Calculated properties

gaseous SiClBr, name: bromochlorosilylene by ωB97M-V//ωB97X-D3(BJ) => Si 3s contribution to the orbital from which the electron is removed in vertical ionisation 31 %, Br 4p contribution to the orbital from which the electron is removed in vertical ionisation 28 %, Si 3p contribution to the orbital from which the electron is removed in vertical ionisation 22 %, Cl 3p contribution to the orbital from which the electron is removed in vertical ionisation 16 %, RMS radius of the orbital vacated by vertical ionization 1.9 angstrom